tetragonal Ba₄F₄ICl₃ (I4mm, #107); PBE (remark: doubtful: it includes the strain energy of another functional's geometry); mixing enthalpy with respect to P4/nmm BaFI and P4/nmm BaFCl: 25.69 meV/atom